DFT results

Compound	Space group	System	Method	Remark	Result
SiOₓ glass (x = 1.75, simulated as Si40O70)	-	reaction Si-O + HF → Si-F + H-O of one molecule with one Si-O bond, for a representative 1.63 Å Si–O bond, attacked Si coordinated by 3 O and 1 Si, leaving O by 2 Si, Si–O–Si angle 147°	transition-state theory on r2SCAN+rVV10	not checked against measurements; the glass is a bond-switching model; may be several orders of magnitude too high; the attacked bond doesn't fully break; no tunnelling or back reaction	log10 of the rate constant in s⁻¹ (once the molecule is beside the bond, 25 °C) -14.0; log10 of the rate per bond in s⁻¹ (in equilibrium with the gas at 1 bar, 25 °C) -14.7
scission of surface-bound CHCHCCHCH into surface-bound CHCHCCH and CH on Cu(111)	-	-	harmonic transition-state theory on rev-vdW-DF2	this method missed its lab check on barriers	log10 of the forward rate constant in s⁻¹ (200 °C) -8.4; log10 of the forward rate constant in s⁻¹ (300 °C) -4.6; log10 of the forward rate constant in s⁻¹ (400 °C) -1.9; log10 of the backward rate constant in s⁻¹ (300 °C, per site at unit coverages) 7.4
cubic IrAl	#221	isolated [110] wire in vacuum, 0.98 nm in diameter,, modeled as a periodic Al12Ir12 cell of 24 atoms	r²SCAN	this method missed its lab check on elements' work functions	work function 4.50 eV
first transition state in the aqueous cleavage of the Si-N bond of Si(OH)-NH at a corner of the cage Si4(NH)6, whose other corners bear H (a cluster model of silicon nitride) by H3PO4	-	3 further explicit waters, etchant at 1 mol/L, associative path; at this point: Si-O forms	ωB97M-V/SMD//B3LYP-D4	-	Si-N Wiberg bond order (bond to the leaving group) 0.52; intrinsic atomic orbital charge on the central Si 1.77 e; intrinsic atomic orbital charge on the leaving N -0.95 e; Si-O Wiberg bond order (forming bond) 0.15
Ru(0001), with a quarter layer of O in hcp hollows (2×2)	-	reaction H2O → OH* + H* (dissociative adsorption), 1.01 nm² cell	rev-vdW-DF2//r2SCAN+rVV10	not checked against measurements	adsorption energy before reaction (negative if bound) -0.84 eV; reaction energy (from the separated reactants to the product) -0.12 eV; reaction energy (from the separated reactants to the product, at the best site found) -0.54 eV
an isolated pair of neutral Y and In atoms	-	lowest electronic state found, spin-unrestricted	scalar-relativistic ωB97M-V	unlike r2SCAN's	net number of unpaired spins (0.3 Å apart) 2; net number of unpaired spins (0.8 Å apart) 0.00; net number of unpaired spins (1.4 Å apart) 0.00; net number of unpaired spins (1.8 Å apart) 0.00
HF* on Si-terminated NiSi2(111)	-	-	RPBE//rev-vdW-DF2	the same calculation in rev-vdW-DF2 missed its lab check on binding energies	harmonic free energy of adsorption at 10 Pa (200 °C) 0.85 eV; harmonic free energy of adsorption at 10 Pa (300 °C) 1.04 eV; harmonic free energy of adsorption at 10 Pa (400 °C) 1.22 eV
rhombohedral ZnInGaO4	#160	niobium-on-zinc substitution (Nb(Zn)), ordered host, defect in charge state +3	HSE	its small supercell probably lowers the symmetry	distance from Nb to O (the 3 nearest O) 1.86 Å; stretching force constant between Nb and O (the 3 nearest O) 22.1 eV/Å²; distance from Nb to O (the 4th nearest O) 1.88 Å; stretching force constant between Nb and O (the 4th nearest O) 18.2 eV/Å²; distance from Nb to O (the 5th nearest O) 2.33 Å; stretching force constant between Nb and O (the 5th nearest O) -0.5 eV/Å²
clean W(110) surface	-	reaction MoCl5 → MoCl5* (between the inhibitors) at a full inhibitor layer of butylamine (bound by BuNH2 → C4H10N* + ½ H2; 6.1 per nm²), less one molecule per cell,, 1.48 nm² supercell, gas pressure 10 Pa	transition-state theory on r2SCAN+rVV10	not checked against measurements; from a constrained structure, not a true saddle; the adsorbed precursor is ionized, so this holds only at about one per cell; the top may be a constrained point on the way into the layer; with estimated vibrations	log10 of the prefactor of the reaction from the adsorbed state in s⁻¹ (400 °C) 12.2; log10 of the rate constant of the reaction from the adsorbed state in s⁻¹ (400 °C) 6.9
a-SiO2 with a surface OH coverage of 4.1 per nm²	-	reaction O-H* + Hf(NMe2)4 → O-Hf(NMe2)3* + HNMe2 (Hf(NMe2)4 = tetrakis(dimethylamido)hafnium) at a full inhibitor layer of CF3COOH (bound by CF3COOH + OH* → C2O2F3* + H2O; 3.4 per nm²), 1.45 nm² supercell, gas pressure 10 Pa	transition-state theory on rev-vdW-DF2//r2SCAN+rVV10	not checked against measurements; from a constrained structure, not a true saddle; one patch of a glass that a learned potential made; the slab has a lower form; with estimated vibrations	log10 of the net rate per site in s⁻¹, ignoring competing reactions (150 °C) -10.4; log10 of the net rate per site in s⁻¹, ignoring competing reactions (250 °C) -9.5; log10 of the net rate per site in s⁻¹, ignoring competing reactions (350 °C) -8.8
gas-phase reaction Ir(Me-amd)(cod) + NH3 → Ir(NH2)(cod) + HMe-amd	-	Me-amd: N,N'-dimethylacetamidinato, cod: 1,5-cyclooctadiene	ωB97M(2)//PBE0-D3(BJ)	not checked against measurements; the saddle lies below the separated products; the reactants first form a complex; the barrier from the reactants' complex may be much higher	activation enthalpy at 298 K (one step, from separated reactants) -7.9 kJ/mol
face-centered cubic Ir	-	diffusion of iridium-site aluminum via iridium vacancies, path: the lowest for long-range travel	RPBE	the same calculation in PBEsol missed its lab check	migration volume (positive if pressure raises the barrier) 2.5 Å³; slope of the migration barrier with tensile biaxial strain in the (111) plane (minimum over orientations) -139 meV/%; slope of the migration barrier with tensile biaxial strain in the (111) plane (maximum over orientations) -55 meV/%; slope of the migration barrier with tensile strain under uniaxial stress along [100] (minimum over orientations) -132 meV/%; slope of the migration barrier with tensile strain under uniaxial stress along [100] (maximum over orientations) 31 meV/%
vacuum-separated Hf0.5Zr0.5O2 (110) slab containing 4 cation planes and constructed from the tetragonal structure (space group P42/nmc)	-	indices based on a 3.6 × 3.6 × 5.2 Å unit cell, layered Hf/Zr ordering, 2 adsorbed H2O per face, 26 Å² surface cell	LDA on r2SCAN+rVV10 geometries	the same calculation in r2SCAN+rVV10 missed its lab check	surface energy (mean of both faces, relative to the crystal and free H2O at 0 K) -0.65 J/m²
Cl⁻ formation from gaseous NbCl5(PH3) by electron-induced ion-pair dissociation, leaving NbCl4(PH3)⁺	-	-	r2SCAN-D4//ωB97X-D3(BJ)	not checked against measurements	thermochemical threshold energy at 0 K 6.78 eV
gas-phase oxidative addition of HCl to RhCl3 to form RhHCl4	-	-	ωB97M-V//ωB97X-D3(BJ)	-	Eckart tunneling factor at the highest transition state (100 °C, triplet path) 1.5; Eckart tunneling factor at the highest transition state (200 °C, triplet path) 1.3; Eckart tunneling factor at the highest transition state (300 °C, triplet path) 1.2; Eckart tunneling factor at the highest transition state (400 °C, triplet path) 1.1
the gas-phase reaction P(NH2)3 → P(NH2)2 + NH2	-	-	PBE0-D3(BJ)	not checked against measurements	bond dissociation enthalpy at 298 K 334.7 kJ/mol; reaction entropy at 298 K and 1 bar 173 J/(mol K)